Computed values

Crystal, Space group, Functional, Result
rhombohedral Mn6Be7, R-3m, r2SCAN meta-GGA, maximum local magnetic moment 2.86 μ_B; μ0M 0.00 T; unsigned degree of spin polarisation at EF 0.0 %; energy advantage of parallel spin alignment over the best alternative arrangement -59 meV per magnetic atom
monoclinic RbGaS3, P21/c, r2SCAN meta-GGA, net magnetic moment μ 0.0 μB per atom
monoclinic Na4Ti11O24, P21/m, r2SCAN+rVV10, heat of formation -3.1 eV/atom
NaCaBi, Pnma, r2SCAN+rVV10, density 5.01 g cm⁻³; energy relative to the most stable decomposition products -35 meV atom⁻¹; atomisation energy per atom 2.81 eV/atom